Y2Mg3Zn2 (space group C2/m) by r²SCAN → modulus of elasticity in shear 17.4 GPa, modulus of elasticity 46.7 GPa, Poisson's ratio (μ) 0.34, D_calc 3.92 g/cm^3, inverse volume compressibility 47.4 GPa, elastic anisotropy index Aᵁ 6.8
MgSi (space group P21/m) by r²SCAN → density of states at the Fermi energy 0.21 per eV per atom
Mn6AlSi (space group P4/mmm) by r²SCAN → lightness in the CIE L*a*b* color space 77, a* value 0.00, CIELAB yellow-blue coordinate b* 2, CIELAB chroma C* 2
Zr10BSb6 (space group P-31m) by r²SCAN → enthalpy of formation -0.86 eV/atom
Mn3Ni12Ag (space group P4/mmm) by r²SCAN → resistivity × MFP, worst axis 14.4 ×10⁻¹⁶ Ω m², degree of spin polarization of the current 55 %
MgPdPtAl (space group F-43m) by r²SCAN → 450 nm reflectance 33 %, 550 nm reflectance 61 %, 633 nm reflectance 74 %, 650 nm reflectance 76 %
IrCuIn4 (space group I4/mcm) by r²SCAN → number of electrons in occupied 5d states per Ir atom 8.2, barycentre of the filled part of the Ir 5d band referenced to the Fermi energy -2.71 eV, number of electrons in occupied 3d states per Cu atom 9.7, barycentre of the filled part of the Cu 3d band referenced to the Fermi energy -3.14 eV, number of electrons in occupied 5s states per In atom 1.1, barycentre of the filled part of the In 5s band referenced to the Fermi energy -5.65 eV
Hf2ZrC3 (space group P-3m1) by r²SCAN → resistivity × MFP, worst axis 29.8 ×10⁻¹⁶ Ω m²
HfCu4In (space group F-43m) by r²SCAN → interband imaginary permittivity ε″ at 3 eV 11, interband imaginary permittivity ε″ at 5 eV 8.1
praseodymium oxyiodide (space group P4/nmm) by r²SCAN+rVV10 shifted to the HSE06 gap → refractive index in the long-wavelength limit 2.13, ε_∞ 4.52, index of refraction n for 589 nm light 2.19, double refraction at long wavelengths 0.101, optical anisotropy Δn (589 nm) 0.111, Abbe number 26
PrHAt2 (space group R3m) by r²SCAN+rVV10 shifted to the HSE06 gap → refractive index in the long-wavelength limit 2.46, ε_∞ 6.06, index of refraction n for 589 nm light 2.62, double refraction at long wavelengths 0.013, optical anisotropy Δn (589 nm) 0.003, Abbe number 12
Co2P2O7·2H2O (space group P21/c) by HSE → calculated electronic band gap 4.88 eV
TaFeP (space group Pnma) by r²SCAN → C44 182 GPa, C55 168 GPa, C66 172 GPa
BaCoPaO5 (space group C2/c) by r²SCAN+U shifted to the HSE06 gap → refractive index in the long-wavelength limit 2.01, ε_∞ 4.02, index of refraction n for 589 nm light 2.08, double refraction at long wavelengths 0.096, optical anisotropy Δn (589 nm) 0.116, Abbe number 16
KLuCoO3 (space group Cmcm) by HSE → calculated smallest direct gap 3.54 eV
La2CoGe (space group P21/m) by r²SCAN → free-carrier plasma frequency 2.14 eV, rms electron group velocity at E_F 2.51 ×10⁵ m/s, ρλ 28.7 ×10⁻¹⁶ Ω m², ω_p,min 1.41 eV, maximum plasma energy ħω_p 2.74 eV, ρ × λ (best axis) 17.7 ×10⁻¹⁶ Ω m²
VMn5Al4 (space group P4/mmm) by r²SCAN → volume per atom 14.0 Å³/atom
LiLaZn2H8 (space group P-3) by HSE → calculated smallest direct gap 3.55 eV, calculated E_g^SOC 3.41 eV
Y4MgZn2Ga (space group R-3m) by r²SCAN → Zn quadrupolar coupling magnitude 3.35 MHz, max. NQR freq. (Zn) 1.01 MHz, Ga-site V_zz 0.24 ×10²¹ V/m², Ga quadrupolar asymmetry parameter η_Q 0.00, Ga quadrupolar coupling magnitude 0.989 MHz, max. NQR freq. (Ga) 0.495 MHz
Sr3Ga4Al2 (space group P-6m2) by r²SCAN → Sr 4d PDOS at E_F (states/eV/Sr atom) 0.41, Ga 4s PDOS at E_F (states/eV/Ga atom) 0.005, Ga 4p PDOS at E_F (states/eV/Ga atom) 0.38, Al 3p PDOS at E_F (states/eV/Al atom) 0.43
Rb3Ac2PuS6 (space group C2/m) by r²SCAN+rVV10 → calculated smallest direct gap 1.03 eV, calculated E_g^SOC 0.90 eV
TiNb2Mo (space group P4/mmm) by r²SCAN → density of states at the Fermi energy 1.21 per eV per atom
Y6NiIn2 (space group P-62m) by r²SCAN (remark: metallic, and in good metals electrons carry most of the heat) → Pugh's ductility index (B/G) 1.97, longitudinal sound velocity 4.19 km s⁻¹, shear sound velocity 2.30 km s⁻¹, average speed of sound 2.57 km s⁻¹, θ_D 252 K, κ_ph,min 0.53 W/m·K
V3CrPt12 (space group P4/mmm) by r²SCAN → enthalpy of formation -0.49 eV/atom